1. m-hafnium oxide, silver at an interstitial site (Agᵢ), spin magnetic moments of 1 and 0 μB in charge states 0 and -1, respectively: HISS (remark: one charge is never the lowest (negative U); the host also self-traps holes; such values missed their lab check) vertical transition energy for radiative hole capture, initial charge state -1 3.80 eV, vertical optical ionization energy, hole to the valence band, initial charge state 0 6.50 eV